- thermal ALD of NiSi on Ni/Si-terminated NiSi(010) (axes b < a < c) from Ni(acac)2, then Si3H8, doses: 10 Pa for 2 s then 100 Pa for 10 s, with 5 s purges, acac: acetylacetonate: a mean-field microkinetic model on rev-vdW-DF2 (worse than guessing on published processes) (remark: this model missed its lab check; the precursor already loosens a ligand as it lands; the model has no sink for the precursor's carbon, so any that stays limits growth; saturation is unsure, as dense layers rebuild the surface; no growth of NiSi, with solid C favoured; that may be false, as this functional puts deposition too far uphill) net Ni deposition per ALD cycle at 200 °C 0.00 atoms/nm², net Si deposition per ALD cycle at 200 °C 0.00 atoms/nm², net Ni deposition per ALD cycle at 300 °C 0.00 atoms/nm², net Si deposition per ALD cycle at 300 °C 0.00 atoms/nm²